{"formula": "baddeleyite-type HfO2", "case": "nearest-neighbor Ta(Hf)–N(i) pair, charge +1, spin 1/2, about C1 symmetry, nucleus: O with 3 Hf at 2.05 to 2.08 Å, 3.16 Å from the atom with the most spin", "xc": "HSE06", "remark": "this charge is never the stable one", "p-orbital spin population in the atom's PAW sphere [electrons]": 0.030}